Computed values

Calculations on NH adsorbed on Si-terminated TaSi2(10-12) with rev-vdW-DF2 (remark: the surface itself rearranges) yield a minimum adsorbate–surface N–Si distance of 1.81 Å, a minimum adsorbate–surface N–Ta distance of 2.16 Å and a N–H bond length in the adsorbate of 1.02 Å.